First-principles data

MnHfTa2O6 (P1)
functional: PBE
enthalpy of formation: -2.26 eV per atom

Mg3Ni2Sb (Fmm2, orthorhombic)
functional: PBE
enthalpy of formation: -0.23 eV per atom

Rb2LaNb2O7Cl (P4/mmm)
functional: r2SCAN
enthalpy of formation: -2.95 eV per atom

Mn4PBr5 (C2/m, monoclinic)
functional: r2SCAN+U+rVV10
enthalpy of formation: -1.00 eV per atom

Sr3La2Ge3 (P63/mcm)
functional: r2SCAN
enthalpy of formation: -0.72 eV per atom

ThNiAl2Si (I4mm, tetragonal)
functional: r2SCAN
enthalpy of formation: -0.71 eV per atom

Fe3O2Br5 (Cmcm, orthorhombic)
functional: r2SCAN+U+rVV10
enthalpy of formation: -0.84 eV per atom

Cr5O8 (F-43m, cubic)
functional: r2SCAN
enthalpy of formation: -2.23 eV per atom

CsRhF7 (R3, rhombohedral)
functional: r2SCAN
enthalpy of formation: -1.79 eV per atom

BaZrTeO6 (P-6c2, hexagonal)
functional: r2SCAN
enthalpy of formation: -2.53 eV per atom

BeV2O6 (C2, monoclinic)
functional: r2SCAN
enthalpy of formation: -2.56 eV per atom

K2P3 (Fmmm, orthorhombic)
functional: LAK
enthalpy of formation: -0.59 eV per atom